Computed values

formula  symmetry  system  functional  remark  result
WV$_{2}$O$_{6}$  C2  ferromagnetic configuration  DFT-HSE06  doubtful: it includes the strain energy of another functional's geometry  E$_{form}$ -2.3 eV atom⁻¹
CaCoOS  Cmc21  -  DFT-PBEsol  -  E$_{form}$ -1.6 eV atom⁻¹
MoPt$_{2}$Se$_{4}$STe  Cm  -  DFT-HSE06  -  DOS within ~0.2 eV of E$_{F}$ 0.194 states/eV per atom
Ba$_{2}$PbSn$_{2}$O$_{7}$  I4/mmm  external pressure of 10 GPa  DFT-r2SCAN  -  mean atomic volume 14 A^3/atom
RbKSrCr$_{2}$O$_{8}$  R3m  (0001) biaxial strain, ε = +1.5%  r2SCAN+rVV10  -  mean atomic volume 15 A^3/atom
SrCuO6I  P-31c  -3% biaxial strain in the (0001) plane, other dimensions held  DFT-r2SCAN  doubtful: the average over energy may be far from the value at the Fermi level itself, and can even change the other way  DOS within ~0.4 eV of E$_{F}$ 0.550 states/eV per atom
As$_{4}$GeS$_{8}$  F$\bar{4}$3m  -  PET-OMat-S (machine-learned potential)  -  frequency of the lowest Γ-point optical mode (negative values denote imaginary frequencies) 53.89 cm^-1
ordered Ga$_{0.625}$Al$_{0.375}$As  Cm  external pressure of 8 GPa  TASK  -  calculated E$_{gap}$ 2.1 eV